According to HSE06, Ca on Hf's site next to S on O's site in monoclinic HfO2 [P21/c] (charge -1, spin 1/2, on the O site with 3 Hf at a mean 2.08 Å, about C1 symmetry, nucleus: Hf with 7 O at 2.05 to 2.25 Å and 1 S at 2.75 Å, 2.75 Å from the atom with the most spin) (remark: this charge is never the stable one) has a net spin within the atom's Voronoi cell of -0.007 electrons and a N$_d$↑ − N$_d$↓ in the atom's PAW sphere of -0.006 electrons.
According to DD-PBE0 on HSE06 geometries, vanadium (V, which isn't a vacancy) on Si's site in 4H-SiC [P63mc] (4H polytype, charge 0, spin 1/2, on the quasi-cubic site of Si, about Cs symmetry, nucleus: Si with 4 C at 1.87 to 1.90 Å, 3.13 Å from the atom with the most spin, mean of 4 alike) has a net spin within the atom's Voronoi cell of 0.008 electrons.